Computed values

Compound; Space group; System; Functional; Remark; Result
the reaction RuCl* → Ru* + Cl* on Al-terminated RuAl(100) precovered with 5.6 CH3 per nm²; -; 1.07 nm² cell; r2SCAN+rVV10//rev-vdW-DF2; the same calculation in rev-vdW-DF2 missed its lab check on clean surfaces' barriers; "reaction barrier measured from the adsorbed reactant 0.08 eV; transition-state energy relative to the separately adsorbed products 0.27 eV; ΔETS relative to the clean surface (gas-phase reference for both) -0.49 eV"
wurtzite Zn0.750Cd0.250O, 180° domain wall, (11-20) wall plane; -; (11-20) armchair IDB, one 240-site random-alloy cell; r2SCAN+rVV10; -; "average zinc bond length within a domain 1.975 Å; average cadmium bond length within a domain 2.170 Å; ⟨d(Zn)⟩ at the DW 1.974 Å; ⟨d(Cd)⟩ at the DW 2.170 Å"
gaseous W(C2H4)(CO)5⁻; -; doublet, anion of: pentacarbonyl(ethylene)tungsten; ωB97X-D3(BJ); the ion is at best metastable; zero-point vibrational energy (ZPVE) 2.517 eV
SiF3I adsorbed on the Si-terminated Mo3Si(110) surface; -; -; detailed balance with unit sticking on optB88-vdW//rev-vdW-DF2; the same calculation in rev-vdW-DF2 missed its lab check on binding energies; "log10 of the thermal desorption rate constant k_des in s⁻¹ at 200 °C 10.9; log10 of the thermal desorption rate constant k_des in s⁻¹ at 300 °C 11.7; log10 of the thermal desorption rate constant k_des in s⁻¹ at 400 °C 12.2"
Ge–Si bond cleavage in Ge(SiH3)(OH)2-SiH3 (a cluster model of SiGe) by F⁻ in aqueous solution; -; 1 M etchant, 2 more waters treated explicitly, direct channel with no intermediate adduct, distinct from the lowest-lying path found; DLPNO-CCSD(T)/CBS//B3LYP-D4 plus ωB97M-V/SMD solvation; "this method missed its lab check; rough, as a constrained structure stands in for a saddle; ωB97M-V's barriers for Ge and SiGe are far above those from measured etch rates"; largest free energy barrier at 25 °C measured from the reactants or any preceding minimum 114.3 kJ/mol
wurtzite GaN; P63mc; Mg on Ga's site next to Sc on Ga's site, charge -1, Cs symmetry, local vibrational mode: the 3rd highest of 3, in a phonon gap; r2SCAN meta-GGA; -; "kinetic energy distribution (KED) fraction for the Mg atom in the defect 0.36; normalized kinetic energy distribution (KED) weight of the Ga atom contributing most to the mode out of 3 nearby 0.09; modal KE fraction (nearby Ga, 2nd highest value of 3) 0.07; modal KE fraction (nearby Ga, 3rd highest value of 3) 0.07; squared amplitude of the normalized mass-weighted eigenvector on a Sc atom close to the defect 0.03; normalized kinetic energy distribution (KED) weight in the mode for a neighboring N atom 2.04 Å away from the defect's Mg 0.02"
MgPPd5; P4/mmm; -; r2SCAN + SOC; not checked against measurements; "(ħω_p,a)² 15.1 eV²; (ħω_p,c)² 21.5 eV²"
isolated Cu atom on suspended defect-free single-layer h-BN, strained 4% biaxially in tension; -; at the relaxed adatom position; r2SCAN+rVV10; this method missed its lab check; normal distance to the central plane of the 2D layer 2.07 Å
one Hf atom on free-standing pristine monolayer 1H-WS2; -; -; rev-vdW-DF2 on r2SCAN+rVV10 geometries; the same calculation in r2SCAN+rVV10 missed its lab check; transition-state energy for penetration relative to the free atom 1.23 eV
gas-phase oxidative addition WCp2 + HCl → WHCp2Cl; -; -; ωB97M-V//ωB97X-D3(BJ); -; "Eckart tunneling correction factor at 100 °C for the highest transition state on the triplet path 1; Eckart tunneling correction factor at 200 °C for the highest transition state on the triplet path 1; Eckart tunneling correction factor at 300 °C for the highest transition state on the triplet path 1; Eckart tunneling correction factor at 400 °C for the highest transition state on the triplet path 1"
β-phase Si3N4(0001) covered by 6.0 OH and 6.0 NH per nm²; -; "MoCl5 adsorbed on a full inhibitor layer of (dimethylamino)trimethylsilane (bound by SiMe3(NMe2) + H* → SiC3H9* + C2H7N; 2.0 per nm²), simulation cell cross-section 1.50 nm²"; HSE06-D3(BJ)//r2SCAN+rVV10; "not checked against measurements; the slab has a lower form"; molecular adsorption energy, E(surface + molecule) − E(surface) − E(molecule) -0.58 eV
Pca2_1 Hf0.5Zr0.5O2:(La,Y) with 3.12% La and 3.12% Y on the cation sublattice and 1.56% charge-compensating V_O on the O sublattice; -; fully relaxed, one Hf15Zr15LaYO63 SQS, uniform switching through the tetragonal P4_2/nmc structure; DFT (PBEsol); not checked against measurements; "ferroelectric switching barrier 51.1 meV per formula unit; energy difference between the reversed and initial states at fixed dopant positions 26.7 meV per formula unit; spontaneous polarization Ps (half the switched charge along c) 48.5 μC/cm²"
wurtzite AlN; P63mc; interstitial C, charge +1, spin 1/2, about Cs symmetry, nucleus: Al with 4 N at 1.84 to 1.91 Å, 1.91 Å from the atom with the most spin; PBEsol on HSE06 geometries; -; "²⁷Al CQ 15.0 MHz; spin density integrated over the atom's Voronoi cell 0.001 electrons"
gas-phase dissociative ionization e⁻ + Ru(C2Me2)(CO)4 → Ru(CO)4⁺ + MeC≡CMe + 2 e⁻; -; C2Me2: 2-butyne; ωB97M-V//ωB97X-D3(BJ); "not checked against measurements; far from the other functionals"; thermochemical reaction threshold ΔE(0 K) 8.23 eV
SiI(CH3)2(ads) → Si(CH3)2(ads) + I(ads) on the Cu(111) surface; -; -; rev-vdW-DF2; "not checked against measurements; an adsorbate has partly split"; reaction energy with each species adsorbed separately -0.08 eV
one Ru atom on a freestanding ML h-BN membrane with a double-vacancy (DV) defect; -; transition-state structure for through-plane migration across the sheet; r2SCAN+rVV10; the saddle is unconfirmed; "normal distance to the central plane of the 2D layer 0.31 Å; Bader effective charge of Ru, positive for electron loss 0.66 e; Ru magnetic moment (Hirshfeld) 1.54 μB; total spin moment of the cell 2 μB; minimum Ru–N distance 1.91 Å; minimum Ru–B distance 1.93 Å"